## NaAgPbCdCl6 (R3)
WC results
remark: doubtful: it includes the strain energy of another functional's geometry
energy relative to the composition-weighted average of Na2PbCdCl6 and Ag2PbCdCl6 in their R3 forms: 0.489 meV/atom